Calculated properties

- TiCu3Ba4O9 (space group Pm-3n): r²SCAN+U oxygen 2p occupation number per atom 5.2, normalized first moment of the occupied O 2p projected density of states about the VBM -2.27 eV
- NbBaRbSe4 (space group P21/m): r²SCAN+rVV10 rubidium 4p occupation number per atom 6.0, normalized first moment of the occupied Rb 4p projected density of states about the VBM -10.19 eV, barium 5p occupation number per atom 6.0, normalized first moment of the occupied Ba 5p projected density of states about the VBM -12.32 eV, niobium 4d occupation number per atom 4.0, selenium 4p occupation number per atom 4.8
- Y5La2 (space group C2/c): r²SCAN lanthanum 5d occupation number per atom 2.5, occupied La 5d band center relative to the Fermi level -1.05 eV, lanthanum 4f occupation number per atom 0.1, occupied La 4f band center relative to the Fermi level -0.60 eV, yttrium 4d occupation number per atom 1.9, occupied Y 4d band center relative to the Fermi level -0.90 eV
- Ir3TiLa2Si4 (space group P-4m2): r²SCAN lanthanum 5d occupation number per atom 2.2, occupied La 5d band center relative to the Fermi level -2.83 eV, lanthanum 4f occupation number per atom 0.2, occupied La 4f band center relative to the Fermi level -1.83 eV, titanium 3d occupation number per atom 2.9, occupied Ti 3d band center relative to the Fermi level -1.67 eV
- Ac2CrTeO8 (space group P-1): r²SCAN tellurium 5s occupation number per atom 0.7, normalized first moment of the occupied Te 5s projected density of states about the VBM -10.11 eV, tellurium 5p occupation number per atom 1.2, normalized first moment of the occupied Te 5p projected density of states about the VBM -6.30 eV, oxygen 2p occupation number per atom 4.8, normalized first moment of the occupied O 2p projected density of states about the VBM -3.07 eV
- SnNb3P6O24 (space group R3): r²SCAN tin 5s occupation number per atom 0.6, normalized first moment of the occupied Sn 5s projected density of states about the VBM -12.03 eV, tin 5p occupation number per atom 0.9, normalized first moment of the occupied Sn 5p projected density of states about the VBM -8.99 eV, niobium 4d occupation number per atom 2.4, normalized first moment of the occupied Nb 4d projected density of states about the VBM -7.16 eV
- Zn3NaRb4F12 (space group Im-3m): r²SCAN rubidium 4p occupation number per atom 6.0, occupied Rb 4p band center relative to the Fermi level -7.32 eV, zinc 3d occupation number per atom 9.8, occupied Zn 3d band center relative to the Fermi level -3.86 eV, fluorine 2p occupation number per atom 5.8, occupied F 2p band center relative to the Fermi level -2.01 eV
- AlNiNd (space group P-62m): r²SCAN neodymium 5d occupation number per atom 2.4, occupied Nd 5d band center relative to the Fermi level -2.19 eV, nickel 3d occupation number per atom 8.9, occupied Ni 3d band center relative to the Fermi level -1.86 eV, aluminum 3p occupation number per atom 2.2, occupied Al 3p band center relative to the Fermi level -2.44 eV